Q: What does LDA give for MoSe2 (P42/mnm)?
A: The near-Fermi-level density of states (DOS, window half-width ≈ 0.2 eV) is 0.743 states/eV per atom.

Q: What does r²SCAN give for ordered Ge0.25Si0.75O2 (Pmmm, no. 47)?
A: The E_f is -2.59 eV/atom.

Task: estimate the HSE result for LaPtSb (P3m1, no. 156).
Answer: Debye temperature from elastic wave velocities 218.7 K

Task: estimate the HISS result for BaEu3Zn2 (P4mm).
Answer: near-Fermi-level density of states (DOS, window half-width ≈ 0.2 eV) 0.694 states/eV per atom, spin polarization P close to the Fermi level -5.96 % and largest on-site spin moment 7.139 μB

Q: What does LDA give for SrCaZn2Cl8 (I-4, no. 82)?
A: The electron band mass is 0.38 m0.

Q: What does r²SCAN+SOC give for TiVNb6 (P4/mmm, no. 123)?
A: The calculated VBM–CBM gap is 0.00 eV.

Task: estimate the r²SCAN result for PtBiS (P2_13, no. 198).
Answer: compression modulus 105 GPa

Task: estimate the GFN1-xTB (tight binding) result for Ti2Ge5C7 (R3m, no. 160) (-1.2% biaxial strain in the (0001) plane).
Answer: cell volume per atom 12.0 Å3/atom

Q: What does WC give for Ba2Bi3 (Immm, no. 71) (remark: doubtful: it includes the strain energy of another functional's geometry)?
A: The E_f is -0.82 eV/atom.

Q: What does BEEF-vdW give for ordered Sn0.5Ge0.5Se2 (C2/m, no. 12) (-0.75% biaxial strain in the (100) plane)?
A: The E_strain is 1.129 meV/atom and the mean in-plane normal stress in the tension-positive convention is -0.863 GPa.

Q: What does r²SCAN give for ordered Ba3.5Ca0.5Cd (P1, no. 1)?
A: The average distance between Ba and its 2 nearest neighbours is 3.620 Å.

Q: What does SevenNet-0 (machine-learned potential) give for MnRuNiAl (F-43m, no. 216) (+2.25% uniaxial strain along [001])?
A: The cell volume per atom is 12.8 Å3/atom.

Q: What does GGA-PBEsol give for BiSbNb2O8 (P-1, no. 2) (remark: doubtful)?
A: The electron band mass is 1.20 m0.

Q: What does rMS-RPBEl give for MgCd3SeTe3 (P3m1, no. 156)?
A: The electron band mass is 0.12 m0.

Task: estimate the AM05 result for Sr6Ca2N4Se (R3m, no. 160).
Answer: calculated Eg (direct) 0.444 eV

Task: estimate the GGA-PBEsol result for Ir2PdGa3 (P4/mmm).
Answer: lowest zone-center optical phonon frequency (negative if imaginary) 53.61 cm⁻¹